Calculated properties

At the PBEsol level, Ca2NiMoO6 (Fm-3m) shows a calculated E_gap of 0.48 eV.